Calculated properties

We ran r2SCAN+rVV10 with HSE06 band edges on a cubic RbBr (100)/hexagonal CdS (10-10) junction, fit 2 and found that its valence-band offset (film minus the substrate) is -0.895 eV and its conduction-band offset (film minus the substrate) is 2.27 eV.
We ran r2SCAN+rVV10 with HSE06 band edges on F-43m CdTe(110) on P63/mmc BN(0001) and found that its valence-band offset (film minus the substrate) is 1.34 eV and its conduction-band offset (film minus the substrate) is -2.89 eV.
When a trigonal GeO2 (10-11)/tetragonal MgF2 (100) junction is calculated with r2SCAN+rVV10 with HSE06 band edges, the valence-band offset (film minus the substrate) is 1.98 eV and the conduction-band offset (film minus the substrate) is -2.22 eV.
When a trigonal SrSb2O6 (11-20)/hexagonal MoTe2 (0001) junction is calculated with r2SCAN+rVV10 with HSE06 band edges, the valence-band offset (film minus the substrate) is -3.40 eV and the conduction-band offset (film minus the substrate) is 0.246 eV.
When a h-YInO3 (10-10)/cuprite Cu2O (110) junction is calculated with r2SCAN+rVV10 with HSE06 band edges, the valence-band offset (film minus the substrate) is -1.59 eV and the conduction-band offset (film minus the substrate) is 0.0310 eV.
When a cubic YNiBi (110)/cubic CdTe (110) junction is calculated with r2SCAN+rVV10 with HSE06 band edges, the valence-band offset (film minus the substrate) is 1.41 eV and the conduction-band offset (film minus the substrate) is 0.342 eV.
We ran r2SCAN+rVV10 with HSE06 band edges on a hexagonal MoSe2 (0001)/cubic BN (110) junction and found that its valence-band offset (film minus the substrate) is 2.68 eV and its conduction-band offset (film minus the substrate) is -1.71 eV.
We ran r2SCAN+rVV10 with HSE06 band edges on a trigonal BeF2 (10-11)/cubic AlAs (110) junction and found that its valence-band offset (film minus the substrate) is -6.40 eV and its conduction-band offset (film minus the substrate) is 2.68 eV.